Calculated properties

Compound	System	Theory	Remark	Reaction energy from separated reactants to separated products [eV]
Si dangling bond back-bonded to three O atoms near the SiO₂/Si(110) interface	4.3 Å into the amorphous SiO2 from interface 2, total charge 0, reaction: Si• + HCl → Si-Cl + H	HISS	one path at one site in one model; not checked against measurements	-0.27